DFT results

WC run on 1T-WTe₂ (remark: doubtful: it includes the strain energy of another functional's geometry) finished: E − E_2H = 196.9 meV/atom
PET-OMat-S (machine-learned potential) run on ReTe₂ in P-3m1, #164 (remark: doubtful: it includes the strain energy of another functional's geometry) finished: E − E_2H = 106.3 meV/atom
rev-vdW-DF2 run on 3R-WS₂ in R3m, #160 finished: E − E_2H = 0.060 meV/atom
rev-vdW-DF2 run on 6R-TaSe₂, starting from R3m structure 2 (remark: doubtful: it includes the strain energy of another functional's geometry) finished: E − E_2H = -1.27 meV/atom